Computed values

## Ag<sub>2</sub>HgSiS<sub>4</sub> (Pc, No. 7)
r2SCAN meta-GGA results
net magnetization: 0.00 μB/atom

## Ca<sub>2</sub>GaSi<sub>3</sub> (Imm2, No. 44), (110)-oriented surface
r2SCAN meta-GGA results
work function φ: 3.78 eV

## Cs2MgGeTe4 (Fddd)
r2SCAN+rVV10 results
density ρ: 4.32 g/cc
atomisation energy per atom: 3.03 eV per atom

## SnIrBr<sub>5</sub> (C2/m, No. 12)
r2SCAN meta-GGA results
density ρ: 4.87 g/cc
energy relative to the most stable decomposition products: 88 meV atom⁻¹
atomisation energy per atom: 2.98 eV per atom

## Mg6Cd6Sn12BiP23 (P1)
r2SCAN meta-GGA results
electronic dielectric permittivity ε<sub>el</sub> (r2SCAN meta-GGA): 9.44

## Mg<sub>4</sub>N<sub>2</sub>Te (Fd-3m, No. 227)
r2SCAN+rVV10 results
mean atomic volume: 16.9 Å3/atom

## MnFe<sub>3</sub>Ga (P2<sub>1</sub>/m, No. 11)
r2SCAN meta-GGA results
density ρ: 7.69 g/cc
energy relative to the most stable decomposition products: 82 meV atom⁻¹
atomisation energy per atom: 4.05 eV per atom
DOS at the Fermi level: 0.53 per eV per atom

## Sc<sub>4</sub>Ag<sub>3</sub>Ga (P4/mmm, No. 123), (101)-oriented surface
r2SCAN meta-GGA results
work function φ: 3.23 eV

## Y<sub>12</sub>O<sub>12</sub>(CN<sub>2</sub>)<sub>4</sub>TeSe (P-3m1, No. 164)
r2SCAN meta-GGA results
density ρ: 4.72 g/cc
energy relative to the most stable decomposition products: 21 meV atom⁻¹
atomisation energy per atom: 6.76 eV per atom

## Zn3InGaO6 (R3m)
r2SCAN meta-GGA results
mean atomic volume: 11.7 Å3/atom

## Ti5Mo2Zn2C6 (R3m)
r2SCAN meta-GGA results
bulk elastic modulus: 206 GPa

## Ac2ScN3 (C2/c)
r2SCAN meta-GGA results
bulk elastic modulus: 94 GPa